Calculated properties

Na2Ba2UO2S4 (space group P-1), +3.6% axial strain along [001] at fixed cross-section by DFT (PBEsol) (remark: doubtful) -> electron effective mass m* 6.71 m_0
hafnium disulfide (space group R-3m) by rVV10 -> calculated E_gap 0.99 eV; vs experimental value: HfS2 (P-3m1): band gap = 2.0 eV (indirect)
Ti2WP2 (space group P4/mbm), on the lattice of Ti2WB2 by DFT (PBEsol) -> mean density of states in a window of roughly ±0.2 eV centred on EF 0.539 states/eV per atom, Voigt–Reuss–Hill shear modulus 213.1 GPa, aggregate Young's modulus Y (VRH) 551.1 GPa, elastic tensor component C11 763.9 GPa, elastic tensor component C12 328.3 GPa, elastic tensor component C13 327.1 GPa
double perovskite tricalcium tungstate, [100] axis strained uniaxially by -1.2% by CHGNet 0.3.0 (machine-learned potential) -> E_strain 0.637 meV atom⁻¹, uniaxial tensile stress (negative in compression) -1.269 GPa